DFT results

r2SCAN+rVV10 with HSE06 band edges gives Zn_Mo in 3R-molybdenum disulfide (space group R3m, rhombohedral) (atoms exchanged with reservoirs of the pure elements) (remark: not checked against measurements) a formation energy (EF = Eg/2) of 4.95 eV and an energetically most favorable charge state, Fermi level halfway between VBM and CBM of -1 e.

r2SCAN with HSE06 band edges predicts that Pdᵢ in B-tantalum pentoxide (space group C2/c, monoclinic) (atoms exchanged with reservoirs of the pure elements) (remark: a lower state may be missing; not checked against measurements) has a formation energy (EF = Eg/2) of 1.98 eV and an energetically most favorable charge state, Fermi level halfway between VBM and CBM of 2 e.

HSE06 hybrid DFT predicts that Mg_Sr in cubic strontium titanate (space group Pm3̄m, cubic) (atoms exchanged with reservoirs of the pure elements) (remark: not checked against measurements) has a formation energy (EF = Eg/2) of 2.32 eV, an energetically most favorable charge state, Fermi level halfway between VBM and CBM of 0.00 e, a formation energy at the VBM for charge state +2 of 0.71 eV and a formation energy at the VBM for charge state 0 of 2.32 eV.

rev-vdW-DF2 with HSE06 band edges gives In_Ga in zinc-blende gallium phosphide (space group F4̄3m, cubic) (atoms exchanged with reservoirs of the pure elements) (remark: not checked against measurements) a formation energy (EF = Eg/2) of 0.70 eV and an energetically most favorable charge state, Fermi level halfway between VBM and CBM of 0.00 e.